Simulation summary

| crystal | system | method | remark | result |
|---|---|---|---|---|
| tetragonal MnO₂(100) covered by TaN(112̄0) (P6̄2m) | - | r2SCAN+rVV10 with HSE06 band edges | this method failed a lab check: a barrier's change between two metals on one substrate | electron barrier 0.14 eV; hole barrier 1.63 eV |
| amorphous Lu0.7Si0.3O1.65 on GaN | - | r2SCAN with hybrid band edges | a learned potential made the glass; this method failed a lab check: barrier for electrons | electron barrier 2.347 eV |
| Bi contact on CdSe(101̄0) | - | r2SCAN with HSE06 band edges | this method failed a lab check: a barrier's change between two contacts on one III–V crystal; this method failed a lab check: a barrier's change between two nitrides or other such compounds on Si or Ge | electron barrier 0.20 eV; hole barrier 1.22 eV |
| monoclinic MnPS₃(001) covered by TiSi₂(001) (Fddd) | - | r2SCAN+rVV10 with HSE06 band edges | this method failed a lab check: a barrier's change between two metals on one substrate | electron barrier 0.69 eV; hole barrier 2.30 eV |
| Er substituting for Co at the sevenfold-coordinated CoSi₂(001)/Si(001) interface | sheet concentration of 1.69×10¹⁴ atoms/cm² | r2SCAN meta-GGA | another sort of site lies lower; a lone dopant may differ; an idealized interface; this method failed its lab check | electron barrier 0.16 eV; hole barrier 0.61 eV |
| Ir(001) on Zr-ended SrZrO3(101) (orthorhombic perovskite structure) | - | r2SCAN+rVV10 with HSE06 band edges | - | electron barrier 2.57 eV |
| orthorhombic BaB₂Se₆(001) covered by TaN(101̄0) (P6̄2m) | - | r2SCAN+rVV10 with HSE06 band edges | this method failed a lab check: a barrier's change between two metals on one substrate | electron barrier 1.16 eV; hole barrier 1.43 eV |
| cubic CuCl(111)A covered by hexagonal Ru₇B₃(0001) | - | r2SCAN+rVV10 with HSE06 band edges | this method failed a lab check: a barrier's change between two metals on one substrate | electron barrier 1.09 eV; hole barrier 1.28 eV |